Relaxed structures from a DFT study of SiMe3Cl adsorbed on AlN(0001), with OH on three in four of the top Al atoms and H2O on the rest

They can include metastable forms and reference structures, such as a clean host or a free molecule. Learned potentials proposed many of the starting structures, and made any amorphous part.

A slab (Al48C3ClH33N48O12Si), relaxed in r2SCAN+rVV10 with the first 57 atoms held:
146
Lattice="10.7517 0 0 -5.3759 9.3113 0 0 0 32" pbc="T T F"
H 1.787 0.009 5.001
H -0.886 1.552 5
H 1.787 3.095 5.001
H 7.163 3.113 5
H 4.49 4.656 5.001
H 1.786 6.216 5.001
H 7.163 6.199 5.001
H -0.886 7.76 5.001
H 1.787 9.302 5.001
N 7.169 0.002 6.023
N 4.48 1.552 6.023
N 9.854 1.552 6.022
N 1.793 3.105 6.023
N 7.169 3.102 6.023
N -0.896 4.656 6.023
N 4.478 4.656 6.023
N -3.583 6.209 6.023
N 1.793 6.206 6.023
N -0.898 7.76 6.023
N 4.48 7.759 6.023
N -3.583 9.31 6.023
Al 3.62 0.064 6.588
Al 0.896 1.552 6.617
Al 6.199 1.552 6.587
Al 3.621 3.04 6.587
Al -1.756 3.167 6.588
Al 0.823 4.655 6.587
Al 6.272 4.655 6.618
Al -1.755 6.144 6.587
Al 3.62 6.271 6.587
Al 0.896 7.76 6.617
Al 6.199 7.759 6.587
Al 3.621 9.248 6.588
N 3.584 0 8.482
N 8.96 0 8.482
N 0.896 1.552 8.482
N 6.272 1.552 8.482
N -1.792 3.104 8.482
N 3.584 3.104 8.482
N 0.896 4.656 8.482
N 6.272 4.656 8.482
N -1.792 6.207 8.482
N 3.584 6.207 8.482
N -4.48 7.759 8.482
N 0.896 7.759 8.482
Al 1.792 0 9.071
Al 7.168 0 9.071
Al -0.896 1.552 9.071
Al 4.48 1.552 9.071
Al 1.792 3.104 9.071
Al 7.168 3.104 9.071
Al -0.896 4.656 9.071
Al 4.48 4.656 9.071
Al -3.584 6.207 9.071
Al 1.792 6.207 9.071
Al -0.896 7.759 9.071
Al 4.48 7.759 9.071
N 1.782 0.009 10.948
N 9.847 1.556 10.945
N 7.173 6.197 10.945
N 4.484 7.754 10.946
N 4.485 1.554 10.955
N 1.797 3.105 10.958
N 7.16 3.109 10.95
N -0.883 4.65 10.954
N 4.481 4.654 10.954
N 1.788 6.212 10.961
N -0.896 7.761 10.955
N 1.79 9.305 10.958
Al 3.577 0.01 11.546
Al 6.277 7.749 11.547
Al 0.88 1.565 11.558
Al 6.276 1.557 11.572
Al 3.591 3.103 11.587
Al 8.95 3.111 11.571
Al 0.905 4.653 11.595
Al 6.268 4.657 11.584
Al -1.787 6.193 11.558
Al 3.586 6.206 11.571
Al 0.893 7.758 11.574
Al 3.592 9.306 11.553
N 3.553 0.007 13.426
N 0.856 1.563 13.429
N 8.936 3.118 13.442
N -1.771 6.191 13.431
N 3.587 6.216 13.446
N -4.457 7.748 13.421
N 3.593 9.292 13.428
N 6.288 1.543 13.46
N 3.604 3.089 13.475
N 0.925 4.652 13.494
N 6.267 4.671 13.461
N 0.872 7.768 13.476
Al 1.758 0.011 13.957
Al 9.81 1.56 14.048
Al -0.931 7.757 13.98
Al 1.81 9.308 14.002
Al 4.492 1.526 14.08
Al 1.803 3.071 14.086
Al 7.154 3.121 14.096
Al -0.886 4.635 14.086
Al 4.477 4.669 14.086
Al -3.565 6.205 14.061
Al 1.808 6.22 14.079
Al 4.504 7.753 14.052
O 1.527 0.066 15.793
O 4.519 1.127 15.798
O 9.537 1.482 15.783
O 1.811 2.702 15.81
O 6.87 3.24 15.817
O -0.945 4.49 15.824
O 4.359 4.803 15.831
O -3.376 6.396 15.816
O 1.875 6.488 15.828
O -1.2 7.809 15.804
O 4.709 7.907 15.804
O 1.997 9.092 15.835
H -2.078 7.32 16.016
H 2.028 8.091 16.042
H -4.714 8.893 16.016
H 8.203 0.231 16.138
H 1.518 1.035 16.06
H -1.189 8.767 16.094
H -1.111 2.352 16.197
H -3.134 5.564 16.247
H 4.947 7.068 16.222
H 5.217 1.553 16.308
H 2.566 3.04 16.305
H 5.085 4.354 16.286
H -0.248 4.913 16.334
H 2.605 6.014 16.253
H 7.475 2.873 16.468
H 0.334 2.973 17.799
H 4.74 9.29 17.898
Cl 7.855 2.178 18.808
C 0.179 3.068 18.875
C 10.222 0.064 18.981
H -0.2 4.072 19.081
H -4.871 9.137 19.244
H 1.156 2.971 19.359
H 4.2 8.627 19.445
Si -0.971 1.774 19.545
C 9.647 1.888 21.397
H -1.407 2.889 21.71
H 8.915 1.177 21.783
H -0.14 1.665 21.86

A slab (Al48C3ClH33N48O12Si), relaxed in r2SCAN+rVV10 with the first 57 atoms held:
146
Lattice="10.7517 0 0 -5.3759 9.3113 0 0 0 32" pbc="T T F"
H 1.787 0.009 5.001
H -0.886 1.552 5
H 1.787 3.095 5.001
H 7.163 3.113 5
H 4.49 4.656 5.001
H 1.786 6.216 5.001
H 7.163 6.199 5.001
H -0.886 7.76 5.001
H 1.787 9.302 5.001
N 7.169 0.002 6.023
N 4.48 1.552 6.023
N 9.854 1.552 6.022
N 1.793 3.105 6.023
N 7.169 3.102 6.023
N -0.896 4.656 6.023
N 4.478 4.656 6.023
N -3.583 6.209 6.023
N 1.793 6.206 6.023
N -0.898 7.76 6.023
N 4.48 7.759 6.023
N -3.583 9.31 6.023
Al 3.62 0.064 6.588
Al 0.896 1.552 6.617
Al 6.199 1.552 6.587
Al 3.621 3.04 6.587
Al -1.756 3.167 6.588
Al 0.823 4.655 6.587
Al 6.272 4.655 6.618
Al -1.755 6.144 6.587
Al 3.62 6.271 6.587
Al 0.896 7.76 6.617
Al 6.199 7.759 6.587
Al 3.621 9.248 6.588
N 3.584 0 8.482
N 8.96 0 8.482
N 0.896 1.552 8.482
N 6.272 1.552 8.482
N -1.792 3.104 8.482
N 3.584 3.104 8.482
N 0.896 4.656 8.482
N 6.272 4.656 8.482
N -1.792 6.207 8.482
N 3.584 6.207 8.482
N -4.48 7.759 8.482
N 0.896 7.759 8.482
Al 1.792 0 9.071
Al 7.168 0 9.071
Al -0.896 1.552 9.071
Al 4.48 1.552 9.071
Al 1.792 3.104 9.071
Al 7.168 3.104 9.071
Al -0.896 4.656 9.071
Al 4.48 4.656 9.071
Al -3.584 6.207 9.071
Al 1.792 6.207 9.071
Al -0.896 7.759 9.071
Al 4.48 7.759 9.071
N 1.783 0.009 10.947
N 9.847 1.556 10.945
N 7.172 6.197 10.945
N 4.484 7.754 10.945
N 4.486 1.553 10.957
N 1.798 3.104 10.957
N 7.16 3.108 10.951
N -0.883 4.65 10.953
N 4.48 4.654 10.954
N 1.788 6.213 10.96
N -0.896 7.761 10.956
N 1.788 9.306 10.959
Al 3.577 0.009 11.549
Al -4.475 7.75 11.546
Al 0.881 1.565 11.558
Al 6.277 1.557 11.577
Al 3.591 3.102 11.588
Al 8.951 3.111 11.57
Al 0.906 4.654 11.591
Al 6.267 4.656 11.582
Al -1.787 6.193 11.557
Al 3.586 6.207 11.571
Al 0.892 7.758 11.577
Al 3.591 9.305 11.553
N 3.552 0.005 13.432
N 0.857 1.563 13.428
N 8.938 3.121 13.442
N -1.773 6.189 13.431
N 3.588 6.217 13.446
N -4.458 7.75 13.418
N 3.592 9.291 13.425
N 6.291 1.544 13.471
N 3.604 3.087 13.477
N 0.929 4.652 13.485
N 6.265 4.669 13.457
N 0.87 7.768 13.481
Al 1.754 0.012 13.963
Al 9.811 1.561 14.043
Al -0.934 7.754 13.986
Al 1.812 9.306 14.008
Al 4.49 1.524 14.084
Al 1.801 3.072 14.085
Al 7.158 3.126 14.097
Al -0.88 4.636 14.084
Al 4.476 4.668 14.085
Al -3.569 6.204 14.051
Al 1.809 6.218 14.078
Al 4.505 7.754 14.052
O 1.503 0.061 15.796
O 4.507 1.119 15.8
O 9.526 1.456 15.77
O 1.8 2.713 15.811
O 6.902 3.294 15.822
O -0.87 4.513 15.825
O 4.361 4.797 15.831
O -3.401 6.378 15.809
O 1.874 6.466 15.829
O -1.225 7.786 15.809
O 4.709 7.904 15.805
O 2.017 9.089 15.841
H -2.091 7.277 16.022
H -4.747 8.892 16.014
H 8.24 0.216 16.129
H 1.493 1.025 16.07
H 2.039 8.092 16.051
H -1.228 8.737 16.11
H -1.092 2.294 16.234
H 7.492 5.522 16.238
H 2.618 6.002 16.242
H 4.964 7.066 16.215
H 5.176 1.557 16.337
H 2.556 3.044 16.308
H 5.088 4.347 16.282
H -0.106 4.904 16.263
H 7.436 2.824 16.47
H 0.297 2.955 17.901
H -1.891 5.056 17.9
Cl 7.892 1.927 18.725
C 0.188 2.845 18.982
C -2.023 4.989 18.982
H 0.431 1.814 19.244
H 7.687 5.205 19.228
H -1.398 5.759 19.444
H 0.93 3.495 19.456
Si -1.513 3.305 19.567
C -1.677 3.116 21.409
H 9.322 2.101 21.726
H 8.058 3.336 21.739
H -1 3.804 21.921

A slab (Al48C3ClH33N48O12Si), relaxed in r2SCAN+rVV10 with the first 57 atoms held:
146
Lattice="10.7517 0 0 -5.3759 9.3113 0 0 0 32" pbc="T T F"
H 1.787 0.009 5.001
H -0.886 1.552 5
H 1.787 3.095 5.001
H 7.163 3.113 5
H 4.49 4.656 5.001
H 1.786 6.216 5.001
H 7.163 6.199 5.001
H -0.886 7.76 5.001
H 1.787 9.302 5.001
N 7.169 0.002 6.023
N 4.48 1.552 6.023
N 9.854 1.552 6.022
N 1.793 3.105 6.023
N 7.169 3.102 6.023
N -0.896 4.656 6.023
N 4.478 4.656 6.023
N -3.583 6.209 6.023
N 1.793 6.206 6.023
N -0.898 7.76 6.023
N 4.48 7.759 6.023
N -3.583 9.31 6.023
Al 3.62 0.064 6.588
Al 0.896 1.552 6.617
Al 6.199 1.552 6.587
Al 3.621 3.04 6.587
Al -1.756 3.167 6.588
Al 0.823 4.655 6.587
Al 6.272 4.655 6.618
Al -1.755 6.144 6.587
Al 3.62 6.271 6.587
Al 0.896 7.76 6.617
Al 6.199 7.759 6.587
Al 3.621 9.248 6.588
N 3.584 0 8.482
N 8.96 0 8.482
N 0.896 1.552 8.482
N 6.272 1.552 8.482
N -1.792 3.104 8.482
N 3.584 3.104 8.482
N 0.896 4.656 8.482
N 6.272 4.656 8.482
N -1.792 6.207 8.482
N 3.584 6.207 8.482
N -4.48 7.759 8.482
N 0.896 7.759 8.482
Al 1.792 0 9.071
Al 7.168 0 9.071
Al -0.896 1.552 9.071
Al 4.48 1.552 9.071
Al 1.792 3.104 9.071
Al 7.168 3.104 9.071
Al -0.896 4.656 9.071
Al 4.48 4.656 9.071
Al -3.584 6.207 9.071
Al 1.792 6.207 9.071
Al -0.896 7.759 9.071
Al 4.48 7.759 9.071
N 1.782 0.008 10.948
N 9.848 1.556 10.944
N 7.171 6.197 10.946
N 4.484 7.755 10.947
N 4.485 1.553 10.955
N 1.798 3.103 10.956
N 7.16 3.109 10.951
N -0.883 4.651 10.952
N 4.481 4.655 10.955
N 1.789 6.213 10.96
N -0.896 7.762 10.955
N 1.79 9.305 10.958
Al 3.576 0.01 11.547
Al 6.276 7.75 11.549
Al 0.88 1.565 11.559
Al 6.277 1.555 11.573
Al 3.591 3.103 11.586
Al 8.952 3.111 11.569
Al 0.906 4.653 11.588
Al 6.268 4.657 11.585
Al -1.788 6.194 11.557
Al 3.587 6.207 11.572
Al 0.892 7.758 11.574
Al 3.592 9.307 11.557
N 3.551 0.006 13.428
N 0.856 1.563 13.429
N 8.939 3.12 13.44
N -1.773 6.191 13.43
N 3.588 6.216 13.448
N -4.458 7.748 13.422
N 3.593 9.296 13.433
N 6.289 1.541 13.462
N 3.606 3.088 13.474
N 0.93 4.65 13.482
N 6.266 4.668 13.464
N 0.871 7.767 13.477
Al 1.754 0.012 13.964
Al -0.934 7.756 13.981
Al 1.81 9.305 14.006
Al 4.491 1.524 14.08
Al 9.812 1.565 14.055
Al 1.804 3.071 14.083
Al 7.158 3.12 14.089
Al -0.88 4.636 14.078
Al 4.477 4.667 14.087
Al -3.566 6.204 14.061
Al 1.807 6.215 14.071
Al 4.505 7.754 14.057
O 1.516 0.069 15.798
O 4.522 1.123 15.795
O 9.541 1.489 15.79
O 1.804 2.708 15.806
O 6.924 3.223 15.824
O -0.877 4.518 15.817
O 4.356 4.798 15.832
O -3.387 6.397 15.814
O 1.854 6.464 15.825
O -1.208 7.802 15.803
O 4.693 7.908 15.808
O 2.006 9.059 15.84
H -2.078 7.303 16.024
H 2.004 8.051 16.034
H -4.727 8.904 16.03
H 8.236 0.144 16.143
H 1.514 1.035 16.071
H -1.2 8.754 16.106
H -0.97 2.312 16.239
H 4.932 7.074 16.233
H 5.202 1.561 16.317
H 2.546 3.046 16.318
H 5.065 4.353 16.313
H -0.126 4.918 16.266
H -3.212 5.566 16.275
H 2.585 5.997 16.258
H 7.58 2.792 16.378
H -2.278 4.369 17.818
H 0.085 6.556 17.878
H 0.642 3.4 17.974
C -2.331 4.477 18.905
C -0.02 6.511 18.965
C 0.563 3.49 19.062
H -3.033 5.278 19.145
H 8.033 3.549 19.329
H -0.714 7.297 19.271
H 0.954 6.738 19.404
H 0.23 2.528 19.456
H 1.561 3.685 19.461
Si -0.62 4.845 19.535
Cl -0.707 4.905 21.611

A slab (Al48C3ClH33N48O12Si), relaxed in r2SCAN+rVV10 with the first 57 atoms held:
146
Lattice="10.7517 0 0 -5.3759 9.3113 0 0 0 32" pbc="T T F"
H 1.787 0.009 5.001
H -0.886 1.552 5
H 1.787 3.095 5.001
H 7.163 3.113 5
H 4.49 4.656 5.001
H 1.786 6.216 5.001
H 7.163 6.199 5.001
H -0.886 7.76 5.001
H 1.787 9.302 5.001
N 7.169 0.002 6.023
N 4.48 1.552 6.023
N 9.854 1.552 6.022
N 1.793 3.105 6.023
N 7.169 3.102 6.023
N -0.896 4.656 6.023
N 4.478 4.656 6.023
N -3.583 6.209 6.023
N 1.793 6.206 6.023
N -0.898 7.76 6.023
N 4.48 7.759 6.023
N -3.583 9.31 6.023
Al 3.62 0.064 6.588
Al 0.896 1.552 6.617
Al 6.199 1.552 6.587
Al 3.621 3.04 6.587
Al -1.756 3.167 6.588
Al 0.823 4.655 6.587
Al 6.272 4.655 6.618
Al -1.755 6.144 6.587
Al 3.62 6.271 6.587
Al 0.896 7.76 6.617
Al 6.199 7.759 6.587
Al 3.621 9.248 6.588
N 3.584 0 8.482
N 8.96 0 8.482
N 0.896 1.552 8.482
N 6.272 1.552 8.482
N -1.792 3.104 8.482
N 3.584 3.104 8.482
N 0.896 4.656 8.482
N 6.272 4.656 8.482
N -1.792 6.207 8.482
N 3.584 6.207 8.482
N -4.48 7.759 8.482
N 0.896 7.759 8.482
Al 1.792 0 9.071
Al 7.168 0 9.071
Al -0.896 1.552 9.071
Al 4.48 1.552 9.071
Al 1.792 3.104 9.071
Al 7.168 3.104 9.071
Al -0.896 4.656 9.071
Al 4.48 4.656 9.071
Al -3.584 6.207 9.071
Al 1.792 6.207 9.071
Al -0.896 7.759 9.071
Al 4.48 7.759 9.071
N 1.783 0.009 10.947
N 9.848 1.556 10.944
N 7.172 6.197 10.946
N 4.484 7.754 10.945
N 4.486 1.553 10.957
N 1.798 3.104 10.956
N 7.16 3.108 10.951
N -0.883 4.651 10.953
N 4.48 4.654 10.955
N 1.788 6.213 10.96
N -0.897 7.761 10.956
N 1.788 9.305 10.959
Al 3.577 0.009 11.549
Al -4.475 7.75 11.547
Al 0.881 1.565 11.558
Al 6.277 1.556 11.577
Al 3.591 3.102 11.588
Al 8.95 3.111 11.568
Al 0.906 4.653 11.59
Al 6.268 4.656 11.583
Al -1.787 6.193 11.558
Al 3.587 6.206 11.571
Al 0.892 7.757 11.575
Al 3.592 9.305 11.551
N 3.552 0.005 13.431
N 0.856 1.563 13.428
N 8.936 3.121 13.439
N -1.773 6.189 13.432
N 3.588 6.216 13.446
N -4.458 7.75 13.419
N 3.593 9.291 13.423
N 6.291 1.542 13.47
N 3.604 3.087 13.478
N 0.928 4.651 13.484
N 6.265 4.669 13.46
N 0.87 7.766 13.478
Al 1.754 0.012 13.963
Al 9.809 1.561 14.041
Al -0.933 7.754 13.984
Al 1.813 9.304 14.004
Al 4.491 1.524 14.086
Al 1.801 3.072 14.087
Al 7.157 3.124 14.097
Al -0.881 4.634 14.082
Al 4.476 4.667 14.085
Al -3.569 6.205 14.054
Al 1.808 6.216 14.075
Al 4.504 7.754 14.052
O 1.504 0.067 15.797
O 4.505 1.116 15.802
O 9.522 1.475 15.769
O 1.801 2.718 15.814
O 6.897 3.287 15.822
O -0.872 4.503 15.822
O 4.36 4.798 15.832
O -3.398 6.385 15.81
O 1.87 6.465 15.827
O -1.215 7.792 15.808
O 4.701 7.907 15.805
O 2.003 9.072 15.835
H -2.081 7.287 16.024
H 2.021 8.071 16.04
H -4.743 8.898 16.018
H 8.216 0.195 16.145
H 1.497 1.033 16.07
H -1.216 8.745 16.106
H -1.096 2.329 16.202
H 2.611 6.001 16.244
H 4.95 7.07 16.219
H 5.175 1.544 16.344
H 2.559 3.049 16.308
H 5.084 4.342 16.283
H -0.11 4.886 16.268
H 7.497 5.537 16.251
H 7.402 2.771 16.458
H -2.012 4.772 17.836
H 0.171 2.745 17.959
Cl 7.717 1.654 18.674
C -2.22 4.717 18.907
C 0.003 2.594 19.027
H 7.472 4.918 19.078
H 0.223 1.55 19.261
H -1.64 5.503 19.4
Si -1.723 3.048 19.542
H 0.722 3.219 19.565
C 8.798 2.883 21.38
H 9.042 1.874 21.718
H 7.767 3.097 21.668
H -1.302 3.584 21.907
